At the PBE0@PBE level, a sheet of 2H-WTe2 (layer count 2) shows a computed smallest direct gap of 2.229 eV.

According to DFT (r2SCAN), Li3PS4 (I-42m) has a computed smallest direct gap of 3.164 eV.

According to PBEsol+D3(BJ), a ZnSiN2(11-20) slab (P3m1, #156) (t_film = 6.1 Å) has a computed smallest direct gap of 1.316 eV.

At the HSE06@PBE level, monoclinic InGaO3 (C2/m) shows a computed smallest direct gap of 3.410 eV. Experimentally, it has a band gap of 3.3 eV (β-Ga2O3 type, approximate).

At the hybrid DFT (HSE06) level, a Cs2Ga2Br3Cl3(110) slab (Fmm2, #42) (t_film = 15.0 Å) shows a computed smallest direct gap of 1.831 eV.

At the HSE06@PBE level, ordered CdSe0.5Te0.5 (P3m1, #156) shows a computed smallest direct gap of 0.862 eV.

At the DFT (LDA) level, the (001) surface of SiGe (C2/c) (11.1 Å film, hydrogen-capped) shows a computed smallest direct gap of 1.136 eV.

According to DFT-PBEsol, a Sr2HfZrO6(001) slab (P2_1/c, #14) (t_film = 11.7 Å) has a computed smallest direct gap of 3.661 eV.